OH-terminated α-cristobalite SiO2(101) with 4.9 single Si-OH groups per nm², band of the O-H stretch of weakly hydrogen-bonded OH bonded to Si (the lower in wavenumber of 2 such; 2 modes per cell) at the reacting site before the step Mo(CO)6 → Mo(CO)5* + CO, 1.6 nm² surface cell
functional: GGA-PBEsol
remark: not checked against measurements; rough, from few k-points
IIR per cell (in-plane, x + y): 1000 km/mol